Simulation summary

mBJ gives cubic Cs2CdGeCl6 (Fm-3m) a directionally averaged hole effective mass (harmonic mean) of 0.762 m0.
r2SCAN+SOC gives TaIr (Pnma) (remark: doubtful: it relaxed to a cell whose proportions differ from the given one's by over 8%) a formation enthalpy of -0.7 eV per atom.